DFT results

| crystal | case | functional | remark | result |
|---|---|---|---|---|
| gas-phase silylation Mo((CH3)3CN)2(N(CH3)2)2 + Si2H6 → Mo((CH3)3CN)2(N(CH3)2)(SiH3) + SiH3N(CH3)2 | - | PW6B95-D3(BJ)//ωB97X-D3(BJ) | not checked against measurements | reaction enthalpy ΔHr (298 K) -20.8 kJ mol⁻¹ |
| gas-phase reaction Al(CH3CH(CH2)CH3)2Cl → Al(CH3CH(CH2)CH3)(CH3)Cl + CH3CHCH2 | - | r²SCAN-D4//PBE0-D3(BJ) | not checked against measurements | heat of reaction, ΔH, at 298 K 79.1 kJ mol⁻¹ |
| gas-phase reaction Si(NMe2)3(O2CH) → SiH(NMe2)3 + CO2 | - | ωB97M(2)//PBE0-D3(BJ) | not checked against measurements | ΔrH(298 K) 86.8 kJ mol⁻¹ |
| gas-phase reaction Ni(CH2CHCH2)Cp → Ni + cyclo[CH(CH2CHCH2)CHCHCHCH] | - | r²SCAN+rVV10//PBE0-D3(BJ) | not checked against measurements; a ground state's spin is unsure | heat of reaction, ΔH, at 298 K 427.6 kJ mol⁻¹ |
| the gas-phase reaction Ga(acac)3 + H2O → Ga(OH)(acac)2 + Hacac | acac: acetylacetonato | r²SCAN-D4//PBE0-D3(BJ) | not checked against measurements | ΔrH(298 K) 61.8 kJ mol⁻¹ |
| metathesis reaction BCl3 + AlH3 → BHCl2 + AlH2Cl in the gas phase | - | ωB97M-V//ωB97X-D3(BJ) | not checked against measurements | reaction enthalpy ΔHr (298 K) -89.5 kJ mol⁻¹; ΔG_rxn (100 °C, 1 bar) -98.5 kJ mol⁻¹; ΔG_rxn (200 °C, 1 bar) -100.8 kJ mol⁻¹; ΔG_rxn (300 °C, 1 bar) -103.0 kJ mol⁻¹; ΔG_rxn (400 °C, 1 bar) -105.2 kJ mol⁻¹ |
| gas-phase reaction In(NMe2)3 + NH3 → In(NH2)(NMe2)2 + HNMe2 | - | PBE0-D3(BJ) | not checked against measurements | ΔrH(298 K) -5.6 kJ mol⁻¹; entropy of reaction at 298 K and 1 bar 46 J/(mol K) |
| gas-phase reaction Al(C2H5)2(MeCp) → Al(C2H5)(MeCp)(CH2) + CH3 | - | RPBE//PBE0-D3(BJ) | not checked against measurements | heat of reaction, ΔH, at 298 K 305.9 kJ mol⁻¹ |
| the gas-phase reaction Hf(MeCp)2Me(OMe) → Hf(MeCp)2HMe + HCHO | - | CCSD(T)//PBE0-D3(BJ) | not checked against measurements | ΔrH(298 K) 240.0 kJ mol⁻¹ |
| metathesis reaction ZrCl4 + BH3 → ZrHCl3 + BH2Cl in the gas phase | - | PBE0-D3(BJ)//ωB97X-D3(BJ) | not checked against measurements | reaction enthalpy ΔHr (298 K) 98.3 kJ mol⁻¹ |
| gas-phase reaction CoCp(cod) + H2 → CoH(cod) + CpH | cod: 1,5-cyclooctadiene | ωB97M(2)//PBE0-D3(BJ) | not checked against measurements; far from the other functionals; a ground state's spin is unsure | ΔrH(298 K) 402.6 kJ mol⁻¹ |
| gas-phase reaction Si(NMe2)4 + H2O → Si(NMe2)3(OH) + HNMe2 | - | CCSD(T)//PBE0-D3(BJ) | not checked against measurements | ΔrH(298 K) -40.0 kJ mol⁻¹ |
| metathesis reaction SiCl4 + Al(C2H5)3 → SiCl3CH2CH3 + Al(C2H5)2Cl in the gas phase | - | ωB97M-V//ωB97X-D3(BJ) | not checked against measurements | reaction enthalpy ΔHr (298 K) -115.6 kJ mol⁻¹; ΔG_rxn (100 °C, 1 bar) -122.0 kJ mol⁻¹; ΔG_rxn (200 °C, 1 bar) -123.9 kJ mol⁻¹; ΔG_rxn (300 °C, 1 bar) -125.7 kJ mol⁻¹; ΔG_rxn (400 °C, 1 bar) -127.6 kJ mol⁻¹ |
| gas-phase reaction SiH3(OtBu) → SiH3(OH) + Me2C=CH2 | - | PBE0-D3(BJ) | not checked against measurements | ΔrH(298 K) 65.1 kJ mol⁻¹; entropy of reaction at 298 K and 1 bar 171 J/(mol K) |
| gas-phase reaction Si(CH3)3(N(C(CH3)(NCH(CH3)2))(CH(CH3)2)) → Si(CH3)3(N(C(CH3)(NCHCH3))(CH(CH3)2)) + CH3 | - | ωB97M(2)//PBE0-D3(BJ) | not checked against measurements | heat of reaction, ΔH, at 298 K 321.4 kJ mol⁻¹ |
| gas-phase reaction SiCl2(CH3)2 → C2H6 + SiCl2 | - | CCSD(T)//PBE0-D3(BJ) | not checked against measurements | heat of reaction, ΔH, at 298 K 213.5 kJ mol⁻¹ |